Simulation summary

1. Rb2HgMnBr6 (space group C2/m): r²SCAN+U+rVV10 electron effective mass me* along the b direction 0.35 mₑ, electron effective mass at 2° from the a axis 0.37 mₑ, effective mass of electrons at an angle of 2° to the normal of the ab plane 0.41 mₑ